compound & symmetry & case & functional & Cl height above the topmost atom of the film [Å] & minimum distance between adsorbed Cl and its nearest Ti neighbor [Å] & minimum distance between adsorbed Cl and its nearest Si neighbor [Å] \\
\hline
titanium disilicide (TiSi$_{2}$) & Fddd & free-standing (010) slab, 1.24 nm thick,, a < b < c, 18 atomic layers thick, both surfaces Si-terminated and cut 0.72 Å above the next Ti layer, ordered Cl adlayer of 4.9 atoms/nm² on the top surface & DFT (r2SCAN) & 1.60 & 2.36 & 2.49 \\